Computed values

orthorhombic BeSiN<sub>2</sub>, (010)-plane biaxial strain: -1% by DFT-HSE06 → lattice constant a 4.912 Å, lattice constant b 5.755 Å, lattice constant c 4.613 Å, density 3.317 g/cm³, mean distance to the nearest neighbour 1.731 Å, shortest distance from Si to its first shell of neighbours 1.723 Å; vs lab value: BeSiN2 (Pna21): a = 2.869, c = 4.668 Å (mean value; basic cell, superstructure ignored, on the paper's own axes); unstrained BeSiN2 (Pna21): density = 3.24 g/cm³ (298 K, X-ray)
tetragonal Pd<sub>8</sub>Mn (I4/mmm, tetragonal), spins antiparallel between neighbouring (001) planes by DFT-PBEsol → lattice constant a 8.187 Å, lattice constant c 3.873 Å, density 11.60 g/cm³, mean distance to the nearest neighbour 2.701 Å
tetragonal Fe<sub>5</sub>Co<sub>3</sub>PtNi (P4mm, tetragonal), -1% [110] uniaxial strain by DFT-PBEsol → lattice constant a 2.673 Å, lattice constant c 15.97 Å, density 10.33 g/cm³, mean distance to the nearest neighbour 2.434 Å, shortest distance from Pt to its first shell of neighbours 2.653 Å, longest distance from Pt to its first shell of neighbours 2.673 Å
TaNbO5 (Cm) by DFT-HSE06 → lattice constant a 8.534 Å, lattice constant b 6.673 Å, lattice constant c 5.803 Å, density 4.705 g/cm³, mean distance to the nearest neighbour 1.855 Å, β of the conventional cell 130.9 °
monoclinic NbMn<sub>2</sub>Te<sub>6</sub> (C2/m, monoclinic) by rVV10 → lattice constant a 15.05 Å, lattice constant b 3.774 Å, lattice constant c 8.963 Å, density 6.707 g/cm³, mean distance to the nearest neighbour 2.678 Å, β of the conventional cell 109.6 °
hexagonal Ru<sub>9</sub>Al (P-6m2, hexagonal), (11-20)-plane biaxial strain: -0.5% by DFT-r2SCAN → lattice constant a 2.716 Å, lattice constant c 21.03 Å, density 11.53 g/cm³, mean distance to the nearest neighbour 2.619 Å, shortest distance from Al to its first shell of neighbours 2.600 Å, longest distance from Al to its first shell of neighbours 2.733 Å
orthorhombic VTiSi<sub>4</sub> (F222, orthorhombic), (001)-plane biaxial strain: -3% by DFT-r2SCAN → lattice constant a 4.522 Å, lattice constant b 7.842 Å, lattice constant c 8.502 Å, density 4.652 g/cm³, mean distance to the nearest neighbour 2.485 Å, shortest distance from V to its first shell of neighbours 2.507 Å
tetragonal Sn<sub>2</sub>Si<sub>5</sub>C (I-4, tetragonal), (001)-plane biaxial strain: +2.4% by DFT-r2SCAN → lattice constant a 5.615 Å, lattice constant c 10.33 Å, density 3.975 g/cm³, mean distance to the nearest neighbour 2.176 Å, shortest distance from Si to its first shell of neighbours 1.957 Å, longest distance from Si to its first shell of neighbours 2.373 Å